DFT results

| crystal | symmetry | case | method | result |
|---|---|---|---|---|
| AgPS | Pnma | +2.4% biaxial strain in the (001) plane, other dimensions held | r2SCAN | average nearest-neighbor distance ⟨d$_{NN}$⟩ 2.202 Å; shortest bond length from P to its first coordination sphere 2.081 Å; maximum first-shell bond length around phosphorus 2.443 Å |
| orthorhombic AuCOBr | No. 31 | same cell size and shape as CuCOBr | HSE06+D3 | average nearest-neighbor distance ⟨d$_{NN}$⟩ 1.686 Å; mean first-shell distance ⟨R⟩ for the Au site 1.898 Å |
| Ti2BN | Cmcm | +0.75% shear strain between [100] and [010] | r2SCAN | average nearest-neighbor distance ⟨d$_{NN}$⟩ 1.954 Å; shortest bond length from Ti to its first coordination sphere 2.002 Å; maximum first-shell bond length around titanium 2.174 Å |
| monoclinic beryllium cadmium selenide (BeCdSe$_{2}$) | No. 8 | ε$_{biax}$ = -2.25% in the (010) plane, all other strains zero | r2SCAN | average nearest-neighbor distance ⟨d$_{NN}$⟩ 2.304 Å; shortest bond length from Cd to its first coordination sphere 2.590 Å; maximum first-shell bond length around cadmium 2.606 Å |
| rhombohedral intermetallic Ta$_{2}$W$_{4}$Mo | No. 166 | uniaxial [0001] strain of +1.6%, laterally clamped | r2SCAN | average nearest-neighbor distance ⟨d$_{NN}$⟩ 2.742 Å; shortest bond length from Mo to its first coordination sphere 2.764 Å; maximum first-shell bond length around molybdenum 2.802 Å |
| trigonal magnesium lanthanum platinum phosphide (MgLaPt$_{2}$P$_{2}$) | No. 164 | same cell size and shape as MgLaNi$_{2}$P$_{2}$ | PBEsol | average nearest-neighbor distance ⟨d$_{NN}$⟩ 2.465 Å; Pt-site bond length averaged over the 7 nearest neighbours 2.543 Å |
| rhombohedral zirconium indium nitride (Zr$_{2}$InN) | No. 166 | same cell size and shape as Ti$_{2}$InN | r2SCAN | average nearest-neighbor distance ⟨d$_{NN}$⟩ 2.343 Å; Zr-site bond length averaged over the 3 nearest neighbours 2.163 Å |
| cubic intermetallic ScZn$_{5}$ | No. 216 | same cell size and shape as ScCu$_{5}$ | r2SCAN | average nearest-neighbor distance ⟨d$_{NN}$⟩ 2.544 Å; mean first-shell distance ⟨R⟩ for the Zn site 2.588 Å |
| orthorhombic Sn$_{3}$S$_{2}$Se | No. 71 | same cell size and shape as Pb$_{3}$S$_{2}$Se | r2SCAN | average nearest-neighbor distance ⟨d$_{NN}$⟩ 2.987 Å; Sn-site bond length averaged over the 6 nearest neighbours 3.022 Å |
| tetragonal BePbGe$_{2}$P$_{4}$ | No. 82 | same cell size and shape as BeCdGe$_{2}$P$_{4}$ | r2SCAN | average nearest-neighbor distance ⟨d$_{NN}$⟩ 2.251 Å; Pb-site bond length averaged over the 4 nearest neighbours 2.672 Å |
| cubic intermetallic YbNi$_{4}$Cd | No. 216 | ε$_{biax}$ = -3% in the (111) plane, all other strains zero | r2SCAN | average nearest-neighbor distance ⟨d$_{NN}$⟩ 2.515 Å; shortest bond length from Yb to its first coordination sphere 2.792 Å; maximum first-shell bond length around ytterbium 2.977 Å |
| cubic Cs$_{2}$NaAsBr$_{6}$ | No. 225 | same cell size and shape as Cs$_{2}$NaInBr$_{6}$ | HSE06 | average nearest-neighbor distance ⟨d$_{NN}$⟩ 2.949 Å; As-site bond length averaged over the 6 nearest neighbours 2.649 Å |
| cubic intermetallic PtIn$_{4}$ | No. 221 | same cell size and shape as CoIn$_{4}$ | r2SCAN | average nearest-neighbor distance ⟨d$_{NN}$⟩ 2.682 Å; Pt-site bond length averaged over the 6 nearest neighbours 2.477 Å |
| monoclinic lutetium aluminum tantalum oxide (LuAlTa$_{2}$O$_{8}$) | No. 10 | same cell size and shape as ScAlTa$_{2}$O$_{8}$ | HSE06 | average nearest-neighbor distance ⟨d$_{NN}$⟩ 1.943 Å; Lu-site bond length averaged over the 6 nearest neighbours 2.157 Å |
| rhombohedral lithium samarium sulfide (LiSmS$_{2}$) | No. 166 | applied [0001]–[11-20] shear of +1.12% | PBEsol | average nearest-neighbor distance ⟨d$_{NN}$⟩ 2.710 Å; shortest bond length from Li to its first coordination sphere 2.697 Å; maximum first-shell bond length around lithium 2.739 Å |
| rhombohedral intermetallic CaZrBi$_{2}$ | No. 166 | uniaxial [1-100] strain of +2.4%, laterally clamped | r2SCAN | average nearest-neighbor distance ⟨d$_{NN}$⟩ 3.077 Å; shortest bond length from Bi to its first coordination sphere 3.029 Å; maximum first-shell bond length around bismuth 3.262 Å |